1. amorphous InGaZnO4 (cooled at 270 K/ps), O atom (bonded to 2 In and 1 Ga at 1.86 to 2.26 Å), defect-free, quenched sample 5: r2SCAN (remark: such values missed their lab check; a learned potential made the glass) C_Q (e²qQ/h) of ¹⁷O 5.24 MHz, electric-field-gradient (EFG) asymmetry η 0.36
2. Ir(111)-(2×2)-O (θ = 1/4, fcc sites), O atom (in C5MoO5; bonded to C; O-C 1.13 Å) of reacted Mo(CO)6 (split into C5MoO5 (on Ir and O) and CO (on Ir)), coverage 0.98 per nm²: r²SCAN ΔSCF on r²SCAN+rVV10 geometries (remark: its lab check passed, but had no case like this; other products may be lower; a charge-transfer final state, so the main line may lie higher) EB(O 1s) (EF = 0, calibrated to one experimental line) 532.71 eV